Simulation summary

Within r2SCAN on HSE06 geometries, the (Ge_Si–Crᵢ) defect complex in silicon (charge +1, spin 5/2, about C2v symmetry, nucleus: Si with 4 Si at 2.35 to 2.42 Å and 1 Cr at 2.74 Å, 2.74 Å from the atom with the most spin) is found to have a N↑ − N↓ in the atom's Voronoi cell of 0.061 electrons.